Simulation summary

- Zn4Te3Se (P-43m): HSE06+D3 theoretical band gap 2.15 eV
- Cu2InBSe4 (I-42m, No. 121): HSE06 theoretical least direct gap 0.81 eV, theoretical band gap with spin-orbit coupling 0.73 eV
- Nd3Ni2Sn7 (Cmmm, No. 65): r²SCAN (remark: 4f moments left out) net moment 0.00 μB/atom
- PbTi2O6 (Pbcn, No. 60): HSE06 theoretical band gap 3.43 eV